Calculated properties

We ran MS2 on In₂ZnZr in P4/mmm (under an applied pressure of 1.5 GPa) and found that its density of states within about 0.2 eV of the Fermi level is 0.252 states/eV per atom and its mean Fermi velocity is 8.633 10⁵ m/s.

When Ga3Al3N4As2 in P3m1 is calculated with PBEsol, the lowest optical phonon at the zone centre (negative if imaginary) is 41.62 cm⁻¹.

We ran HSE06 on Mg2ZrN2 in P-3m1 (-3% uniaxial strain along [0001]) and found that its calculated band gap is 0.00 eV.

When Mg2HgZn5S8 in P3m1 is calculated with PET-OMat-S+D3(BJ) (machine-learned potential), the lowest optical phonon at the zone centre (negative if imaginary) is 19.73 cm⁻¹.

When Ba4AsBiO in I4mm is calculated with PBEsol, the hole mass (harmonic mean over directions) is 0.213 m_e, the shear modulus (Hill average) is 18.47 GPa, the Young's modulus (Hill average) is 47.38 GPa, the elastic constant C11 is 61.77 GPa, the elastic constant C12 is 27.34 GPa and the elastic constant C13 is 21.41 GPa.

When Cu₃Pt₄ in R3 is calculated with HSE06, the lowest optical phonon at the zone centre (negative if imaginary) is 92.26 cm⁻¹.

When Cl₆KSrTl in P312 is calculated with MACE-MPA-0 (machine-learned potential), the lowest optical phonon at the zone centre (negative if imaginary) is 40.67 cm⁻¹.

We ran WC on Cu3NbSe3Te in R3m and found that its formation energy is -0.44 eV/atom.

We ran OFR2 on Sn2PtSeS5 in Cm (remark: doubtful: it includes the strain energy of another functional's geometry) and found that its energy of mixing from Sn2PtSe6 and Sn2PtS6 in the P-31m structure is 2.572 meV/atom.

We ran PBEsol on AlCd₃Zn₂ in Cmmm and found that its formation energy is 0.12 eV/atom.

We ran r2SCAN on N₂SiSr in I4̄2d and found that its electron effective mass is 1.06 m_e.

When N₂SeZr₂ in P6₃/mmc (+1% equibiaxial strain in (0001), other strain components zero) is calculated with HSE06, the mean distance to the nearest neighbour is 2.307 Å, the shortest distance from Zr to its first shell of neighbours is 2.152 Å and the longest distance from Zr to its first shell of neighbours is 2.162 Å.

We ran PET-MAD-S 1.6 (machine-learned potential) on SrAgO2 in C2/m and found that its volume is 15.4 Å³/atom.

We ran PBEsol on AgCu2Pt in I-4m2 and found that its bulk modulus is 179 GPa.

We ran PBEsol on spinel CdIn₂O₄ in Fd3̄m (+1% biaxial strain parallel to (110)) and found that its energy relative to the unstrained cell is 1.830 meV/atom and its mean in-plane stress, positive in tension is 2.116 GPa.

We ran PBEsol on CGe₂Sn₃ in I4̄m2 and found that its volume is 23.9 Å³/atom.